First-principles data

Q: What does r2SCAN give for a (110)-oriented surface of Ba4CaAg intermetallic [P4/mmm, tetragonal] (5.8 Å thick)?
A: The work function is 2.28 eV.